Compound  Symmetry  System  experiment  Theory  Result
Ti3B2O  Immm  -  -  r2SCAN meta-GGA  volume 11 Å^3/atom
Ti5Si  R32  at 5 GPa  -  PBEsol+DMFT  largest screened d-shell local moment in the paramagnetic phase 0.163 μ_B; largest equal-time local magnetic moment of any d shell 1.664 μ_B; m*/m_band 1.190
CuSiP2  I-42d  under uniaxial strain of -2.4% in the [100] direction  -  SG4  density of states within about 0.2 eV of the Fermi energy 0.501 states/eV per atom; strain-induced change in total energy -0.929 meV/atom; axial stress under uniaxial loading (tensile positive) 0.394 GPa
MgIn2GaSn2  Ibam  -  -  r2SCAN+D3(BJ)  calculated band gap 0.0 eV
rhodochrosite (MnCO3)  R-3c  +2% strain along [0001], no Poisson relaxation  unstrained MnCO3 (calcite, R-3c): ordered moment 5 μB (for Mn)  DFT-LDA  maximum local spin moment 4.522 μ_B
β-NiMn  -  -  -  r2SCAN meta-GGA  magnetization M 2.4 μB per atom
delafossite CuAlO2  R-3m  +2% uniaxial strain along [0001]  -  HSE06+BSE  photon energy of the first optically allowed exciton resonance 3.576 eV; n at 589 nm including e–h interaction 2.468
Hf4Ga2GeC  P-3m1  -  -  rMS-RPBEl  density of states within about 0.2 eV of the Fermi energy 0.607 states/eV per atom